Formula; Symmetry; Method; Result
Ni7Pt5; P2, #3; r²SCAN; compression modulus 218 GPa
Na3Ba7Pt2; Cmmm, #65; r²SCAN; "calculated density 3.87 g/cc; formation energy ΔEcp relative to the most competing phases 9 meV per atom; cohesive energy Ec 2.79 eV/atom; DOS at EF 0.69 per eV per atom"